1. non-crystalline SiO2 with 4.1 surface OH groups per square nanometer, reaction O-H* + HfCl4 → O-HfCl3* + HCl at a full inhibitor layer of trimethoxy(propyl)silane (bound by Si(nPr)(OMe)3 + H* → SiC5H13O2* + CH4O; 2.8 per nm²), 1.45 nm² cell, gas at 10 Pa: transition-state theory on optB88-vdW//r²SCAN+rVV10 (remark: not checked against measurements; one patch of a glass that a learned potential made; the separated products may be too high; the slab has a lower form; with estimated vibrations) k_B T² d ln k_des/dT for the gaseous product at 250 °C 0.59 eV, 250 °C desorption rate constant of the gaseous product, as log10(k/s⁻¹) 9.9